Calculated properties

Si$_{0.5}$Ge$_{0.5}$(100)-(2×1):H surface (initially one H per dimer atom) with HF added at a coverage of 2.4 nm⁻², recoil ejection of H from the surface, single trajectory, H bonded to 1 surface Ge atom and 1.66 Å lower than the highest atom, given 3.349 eV of kinetic energy along the outward normal, 1.22 nm² supercell, T = 0 K / r2SCAN molecular dynamics / displacement of H along the outward surface normal after 2.25 fs 0.53 angstrom / displacement of H along the outward surface normal after 5.24 fs 1.05 angstrom / displacement of H along the outward surface normal after 9.71 fs 1.56 angstrom / displacement of H along the outward surface normal after 16.05 fs 2.05 angstrom / displacement of H along the outward surface normal after 24.2 fs 2.51 angstrom
pristine Si(100) in the p(2×2) buckled-dimer reconstruction after an uptake of 10.2 H atoms nm⁻², recoil ejection of H from the surface, outward normal impulse on an outermost hydrogen atom bound to 1 surface silicon atom, recoil energy 3.694 eV, one trajectory in a 1.18 nm² simulation cell at 0 K / r2SCAN molecular dynamics / displacement of H along the outward surface normal after 2.14 fs 0.53 angstrom / displacement of H along the outward surface normal after 4.94 fs 1.05 angstrom / displacement of H along the outward surface normal after 9.15 fs 1.56 angstrom / displacement of H along the outward surface normal after 15.17 fs 2.06 angstrom